1. MgNiSi (Pnma, #62), (010) facet, 11.9 Å thick film: HSEsol computed band gap 0.00 eV
2. ScBr2I (C2/m), Zr substituting for Sc, 1 in 8: TM net spin moment of the cell 1 μB, largest spin moment on one atom 0.505 μB
3. IrAg2Zn8 (Immm, #71), (001) facet, 5.7 Å thick film: PBEsol density of states within about 0.2 eV of the Fermi level 0.333 states/eV per atom
4. In3Al2PSb4 (Cm, #8), In-site Si (site 2 of 3), substitution level 1/9: SevenNet-l3i5 (machine-learned potential) substitution energy 0.77 eV
5. SrRhCoSi2 (I-4m2, #119), (100) facet, 8.0 Å thick film: PBEsol work function 3.95 eV
6. Ba2Pt3CuGe4 (P-4m2, #115), neutral antisite Ge on the Pt sublattice (5-fold site), supercell size: 30 atoms, reference: pure elements: PBEsol formation energy 0.75 eV
7. FeCoNi8 (P4/m): PBEsol formation energy -0.02 eV per atom
8. 2H-WSe2, W-site Ni, substitution level 1/18: PET-OMat-S+D3(BJ) (machine-learned potential) substitution energy 2.77 eV
9. Co2PtNi3Al6 (P2/m, #10), (100) facet, 18.3 Å thick film: HSE06 net magnetic moment 0.24 μB per atom
10. NiO2 (P63mc, #186), ultrathin sheet, 3L: rVV10 cleavage energy 0.47 J/m²
11. SnPbSi8Ge8C2 (P1, #1): HSE06 formation energy 0.27 eV per atom
12. Cd4MnS4Se (I-4, #82), (100) facet, 4.6 Å thick film: HSE06 net magnetic moment 0.50 μB per atom